Crystal, Symmetry, System, Functional, Theoretical minimum vertical band gap [eV]
InSbS, Cm, "ultrathin sheet, number of layers: 1", HSE06+D3, 2.042
YInSe3(100) surface, P21/m, 13.9-Å-thick slab, HSE06, 2.588